Calculated properties

Compound, Case, Method, Remark, log10(k/s⁻¹) from the adsorbed state at 400 °C
α-cristobalite SiO2(101) with 4.9 single silanols per nm², "reaction O-AlCl2* + H2O → O-AlCl(OH)* + HCl (co-reactant's ligand exchange; following O-H* + AlCl3 → O-AlCl2* + HCl; the grafted Al is bonded to one O and one OH of the surface), 1.63 nm² cell", transition-state theory on rev-vdW-DF2//r2SCAN+rVV10, r2SCAN+rVV10 missed its lab check on barriers; a higher saddle may lie on the way; the products lie above the transition state, 4.2